Computed values

With GGA-PBEsol, we obtain for Nb6CP5 (P2/m) (at 6 GPa) a longest C–neighbour distance in the first coordination sphere of 2.221 angstrom and a volumetric change of -2.948 %.